DFT results

* Cd3 Mg1 S6 Zn2 (P31m, No. 157), (101̄0) surface, 6.0 Å film: HSE06 mean nearest-neighbor separation 2.355 Å, extent of the slab's atomic coordinates along the surface normal 4.374 Å, separation of the closest pair of atoms 2.256 Å
* YNiGe2 (Cmcm), (100) surface, 6.1 Å film: HSE03 density of states N(E) averaged over approximately EF ± 0.2 eV 0.700 states/eV per atom